Simulation summary

| crystal | system | functional | remark | O 1s XPS binding energy shift (initial-state approximation) referenced to the mean of all O sites in the defect-free film [eV] | initial-state oxygen 1s core-electron binding energy minus that of the same atom without the defect [eV] |
|---|---|---|---|---|---|
| amorphous InGaZnO₄ quenched at 270 K/ps | O atom (bonded to 2 In and 2 Ga; 3.82 Å from the defect) at interstitial H (charge -1; as a hydroxyl; nearest metals In at 2.6 Å, In at 2.7 Å, Ga at 2.8 Å, In at 2.8 Å and In at 3.0 Å) | DFT-r2SCAN | not checked against measurements; a learned potential made the glass; metals trap two of the electrons, and in HSE06 such forms are almost never as stable as charge +1; includes a lasting rearrangement of the glass; without the cell's charged background, about 0.2 eV higher per unit of positive charge; with the core hole its sign may differ | 0.32 | -0.03 |